gas-phase reaction Mo(N(CH3)2)4 + cyclo[NHSiH2NHSiH2] → Mo(NHSiH2NHSiH2N(CH3)2)(N(CH3)2)3, second reactant: a molecular model of a silazane ring of two Si; surface modeled: silicon nitride
functional: ωB97X-D3(BJ)
Hirshfeld charge on Mo in the product: 0.66 e
reaction-centre Si charge in the product by Hirshfeld partitioning: 0.39 e

the gas-phase oxidative addition Mo(EtCp)2 + CH4 → MoH(EtCp)2(CH3)
functional: ωB97X-D3(BJ)
Hirshfeld charge on Mo in the product: 0.41 e